| compound | system | method | remark | result |
|---|---|---|---|---|
| neutral Ti atom interacting with a neutral La atom in vacuum | lowest electronic state found, spin-unrestricted | scalar-relativistic MP2 | unlike r2SCAN's | net number of unpaired spins (1.5 Å apart) 1 |
| hydrogen interstitial defect in amorphous In-Ga-Zn oxide of metal composition In:Ga:Zn = 10:1:1 | 177-atom sample no. 6 | HSE06 (relaxed in HSE06) + transition-state theory with r2SCAN prefactors | a learned potential made the glass; the activation energy is too high, to judge by measurements | activation energy of the defect's diffusivity (charge +1, 100 to 400 °C) 1.22 eV; log10 of the diffusivity's Arrhenius prefactor in cm²/s (charge +1, 100 to 400 °C) -1.1 |
| the gas-phase ion-pair formation e⁻ + MoCl3(NEt2) → MoCl3⁻ + NEt2⁺ (rearranged) + e⁻ | - | ωB97M-V//ωB97X-D3(BJ) | not checked against measurements | thermochemical threshold energy at 0 K 5.40 eV |
| Si dangling bond (backed by two O and one Ge) near the interface of SiO2 on Ge(001) | 1.1 Å into the amorphous SiO2 from interface 2, total charge 0, reaction: Si-H → bare Si + H in a nearby bond | r2SCAN + harmonic transition-state theory | one path at one site in one model; a route with other bond changes is lower; only H's modes are counted, with one too many at the saddle; no tunnelling; the same calculation in HSE06 missed its lab check | kinetic isotope effect on the forward rate, hydrogen over deuterium (at 125 °C) 2.0; kinetic isotope effect on the forward rate, hydrogen over deuterium (at 400 °C) 1.4; kinetic isotope effect on the reverse rate, hydrogen over deuterium (at 125 °C) 1.3; kinetic isotope effect on the reverse rate, hydrogen over deuterium (at 400 °C) 1.1 |
| interstitial Rb in fluorinated silica glass (SiOF) containing 7% F | Fermi level at mid-gap | r2SCAN+rVV10 on r2SCAN geometries | not checked against measurements; the glass is a bond-switching model | most stable charge state 1 e |
| one Cu atom on free-standing monolayer 1H-MoS2 with one S vacancy in the top face, under 4% biaxial tensile strain | - | HSE06+rVV10 on r2SCAN+rVV10 geometries | not checked against measurements; the top is a crossing of two electronic states; from below, a trap on the path costs more to leave | barrier to pass through the sheet from where it lands (from above) 2.07 eV; barrier to pass through the sheet from where it lands (from below) 1.35 eV |
| adsorbed CH3Cl on N/Ti-terminated TiN(100) | - | r2SCAN+rVV10//rev-vdW-DF2 | the same calculation in rev-vdW-DF2 missed its lab check | adsorption energy (negative if bound) -0.55 eV; formation energy (against CH4(g), HCl(g) and H2(g)) 0.39 eV |
| an isolated pair of neutral F and Os atoms | lowest electronic state found, relative to the separate atoms | scalar-relativistic MP2 | not checked against measurements; lacks spin-orbit coupling, which matters here | interaction energy (1.4 Å apart) 2.019 eV; interaction energy (1.5 Å apart) -1.415 eV; interaction energy (1.6 Å apart) -3.190 eV |
| CCCC(ads) → 2 C2(ads) on NbSi2(10-12) with Si termination | - | rev-vdW-DF2 | this method missed its lab check | activation barrier from the adsorbed reactant 1.36 eV |
| adatom-bearing Cu(111) | reaction CuI(PMe3)* → CuI(PMe3)(g) at the added Cu atom (originally bonded to 3 Cu), 1.37 nm² cell | rev-vdW-DF2//r2SCAN+rVV10 | not checked against measurements | desorption energy of the etch product 2.07 eV |
| reaction NHBr(g) + e⁻ → NBr(g) + H⁻(g) | - | CCSD(T)//ωB97X-D3(BJ) | not checked against measurements | thermochemical threshold energy at 0 K 2.68 eV |
| elementary reaction Ta(NH)Cl* + H* → Ta(NH)* + HCl* on ε-TaN(10-11) with N termination | - | harmonic transition-state theory on rev-vdW-DF2 | this method missed its lab check on barriers; freeing the products takes more than this barrier; probably too high; only an estimate, as no saddle converged; a reactant or product has no intact minimum | log10 of the forward rate constant in s⁻¹ (200 °C, per site at unit coverages) -18.5; log10 of the forward rate constant in s⁻¹ (300 °C, per site at unit coverages) -12.8; log10 of the forward rate constant in s⁻¹ (400 °C, per site at unit coverages) -8.9 |
| tBuCOOH adsorbed on Si0.5Ge0.5(100)-(2×1), with one H on each dimer atom | coverage 0.82 per nm², reacted: C5H11O2 (with H from the surface, on Si) | r2SCAN+rVV10 | not checked against measurements; one random arrangement of the alloy; other products may be lower | reactive adsorption energy from the gas (negative if exothermic) -1.26 eV |
| gaseous TiCl3I⁺ | doublet, cation of: trichloroiodotitanium | ωB97X-D3(BJ) | - | largest Cl-Ti-I angle 108 degrees |
| Rh(Me-amd)(CO)2 adsorbed on Si-terminated MnP-type RhSi(011) (axes b < a < c) | Me-amd: N,N'-dimethylacetamidinate | detailed balance with unit sticking on optB88-vdW//rev-vdW-DF2 | the same calculation in rev-vdW-DF2 missed its lab check on binding energies; some starts fell apart, so it may be short-lived | log10 of the desorption rate constant in s⁻¹ (200 °C) -17.7; log10 of the desorption rate constant in s⁻¹ (300 °C) -11.1; log10 of the desorption rate constant in s⁻¹ (400 °C) -6.6 |
| clean Ru(0001) surface | RuO4 adsorbed on a full inhibitor layer of methanethiol (bound by MeSH → CH3S* + ½ H2; 6.3 per nm²), less one molecule per cell,, 1.57 nm² cell, gas at 10 Pa | transition-state theory on r2SCAN+rVV10 | not checked against measurements; the inhibitors move aside, over an unknown barrier; with estimated vibrations | log10 of the equilibrium fractional coverage by the intact molecule, ignoring reactions (250 °C) 0.0 |
| otherwise H-covered Si(111) | band of the antisymmetric Ge-H stretch of GeH3 bonded to Si (2 modes per cell) at the reacting site after the step GeH4(g) → GeH3* + H* (at two neighbouring top atoms (bare Si and bare Si)), 1.2 nm² cell | PBEsol | not checked against measurements; the product may have lower forms | infrared intensity (per cell, field normal to the surface) 8.0 km/mol |
| gas-phase reaction Al(N(CH3)2)2(iPr-amd) → Al(N(CH3)2)2 + iPr-amd | iPr-amd: N,N'-diisopropylacetamidinate | a collision-limit estimate on CCSD(T)//PBE0-D3(BJ) with Lindemann falloff | not checked against measurements | log10 of an upper bound on the rate constant in s⁻¹ (300 °C, in 100 Pa of N2) -24.3 |
| (101) face of alpha-cristobalite SiO2 carrying 4.9 hydroxyls per square nanometre as single silanols | Mg atom (bonded to 10 C, and to O of the surface) of intact adsorbed Mg(EtCp)2, coverage 0.61 per nm² | r2SCAN ΔSCF on r2SCAN+rVV10 geometries | its lab check passed, but had no case like this; its calibration, in a metal, may not carry over | core-level Mg 2p3/2 binding energy (from the vacuum level of the adsorbate-free surface, calibrated to one measured line) 56.07 eV |
| the 180° domain wall on (11-20) in wurtzite AlN | the armchair inversion boundary, at +1% biaxial strain across the polar axis | r2SCAN+rVV10 | not checked against measurements | wall energy 283.7 mJ/m²; barrier for the whole wall to move one step 275.4 mJ/m²; field that removes the barrier for the whole wall to move at 0 K 25 MV/cm; change in polarization across the wall 260.3 μC/cm² |
| low-density amorphous structure of InGaZnO4 at 5.24 grams per cubic centimetre | Ga atom (with a share of the trapped electrons; neighbours O at 1.84, 1.86 and 2.02 Å; nearest metal In at 2.64 Å; 1.48 Å from the defect) at an O vacancy (charge 0; the missing O was bonded to 1 In, 1 Ga and 2 Zn; nearest metals Ga at 1.5 Å, In at 1.9 Å, Zn at 2.4 Å, Zn at 2.5 Å and Zn at 3.6 Å) | r2SCAN | not checked against measurements; a learned potential made the glass; with the core hole its sign may differ | initial-state Ga 1s binding-energy shift (relative to its element's mean in the defect-free film) 0.67 eV; initial-state Ga 1s binding-energy shift (relative to the same atom without the defect) 0.24 eV |
| gaseous NEtMe | name: ethylmethylaminyl radical | B2GP-PLYP-D3(BJ)//ωB97X-D3(BJ) | - | adiabatic electron affinity 0.57 eV |
| the aqueous equilibrium [BiCl(H2O)7]²⁺ ⇌ [BiCl(OH)(H2O)4]⁺ + 2 H2O + H⁺ | - | DLPNO-CCSD(T)/CBS//B3LYP-D4 plus ωB97M-V/SMD solvation with no outer waters and a literature proton hydration energy | the same calculation in ωB97M-V/SMD missed its lab check; the method's mean absolute error on like measurements is 4.4 log units | pKa at 25 °C -1.5 |
| the gas-phase dissociative ionization e⁻ + TaF → Ta + F⁺ + 2 e⁻ | - | CCSD(T)//ωB97X-D3(BJ) | not checked against measurements; includes a large, rough spin-orbit shift; spin-contaminated; an atom's spin-orbit lowering may be too small | thermochemical threshold energy at 0 K 23.33 eV |
| B2 Mg0.5Hg0.5 | r2SCAN structure | r2SCAN with spin–orbit coupling + Boltzmann transport with a constant mean free path | the same calculation in r2SCAN missed its lab check; the mean Hall coefficient's sign depends on the scattering that is assumed | ordinary weak-field Hall coefficient at 295 K (negative if electron-like) 0.136 ×10⁻¹⁰ m³/C |
| freestanding (11-20)-oriented film of wurtzite GaN (P63mc, 3 cation layers thick) | bare | r2SCAN+rVV10 | not checked against measurements; the k-mesh can miss a band edge | electron affinity (from the bulk band edge, mean of both faces) 3.57 eV |
| gaseous ZrF2(OH) | name: difluoro(hydroxo)zirconium | ωB97M-V//ωB97X-D3(BJ) | - | change in the cation's energy on relaxing from the neutral's geometry -0.28 eV; change in the anion's energy on relaxing from the neutral's geometry -0.05 eV |
| CH3OH* → CH3O* + H* on Mo(110) precovered with 6.2 Br/nm² | 1.12 nm² cell | rev-vdW-DF2 | not checked against measurements | reaction energy (each species adsorbed separately) -1.34 eV |
| monoclinic HfO2(-111) hydroxylated to 2.3 bridged and 2.3 terminal OH groups/nm² | reacted CH2 (turned into CH3 (with H from the slab, on O)), coverage 0.76 per nm² | r2SCAN on r2SCAN+rVV10 geometries | other products may be lower | shift of the vacuum level by the adsorbate (relative to the adsorbate-free surface) -0.10 eV |
| gas-phase dissociation Mg(NHMe)2 → Mg(NHMe) + NHMe | - | CCSD(T)//ωB97X-D3(BJ) | not checked against measurements | bond dissociation energy at 0 K 3.24 eV |
| amorphous WO3 with 4.1 OH per nm² (a model of tungsten's native oxide) | reaction O-H* + Ru(PhEt)(Et-chd) → O-Ru(Et-chd)(PhEt·H)* (Ru(PhEt)(Et-chd) = (1-ethyl-1,4-cyclohexadiene)(ethylbenzene)ruthenium), 1.46 nm² cell | rev-vdW-DF2//r2SCAN+rVV10 | r2SCAN+rVV10 missed its lab check on barriers; a lower path may exist; one patch of a glass that a learned potential made | transition-state energy (relative to the separated reactants) -0.32 eV; largest barrier from a minimum on the path itself 1.07 eV |
| 4H-SiC (P63mc) with B on 0.781% of the Si sites (3.8×10²⁰ cm⁻³) | periodic array of neutral dopants, site beside 4 C (hexagonal), at the undoped r2SCAN lattice, site symmetry 3m, no spin-orbit coupling | LAK on r2SCAN geometries | not checked against measurements; another form is close in energy, and other methods may prefer it | dopant scattering potential for holes (rms matrix element times cell volume, between states 0.31 Å⁻¹ apart and 0.06 eV from the band edge) 100 eV Å³ |